DFT results

Crystal  Space group  Case  Method  Remark  Surface energy per unit area [J m⁻²]
alpha-Na₂MoO₄ (100) surface  -  -  r²SCAN  may be polar  1.4
Sr3P2O  P4/mbm  (110) surface  r2SCAN+rVV10  -  0.9